{"compound": "ordered In0.5Ga0.5P", "space_group": "Pmn21", "system": "(001) biaxial strain, ε = -1.5%", "method": "DFT (PBE)", "lattice constant a [Å]": 3.983, "lattice constant b [Å]": 8.005, "lattice constant c [Å]": 5.805, "density [g/cm³]": 4.422, "mean distance to the nearest neighbour [Å]": 2.416, "shortest distance from In to its first shell of neighbours [Å]": 2.537}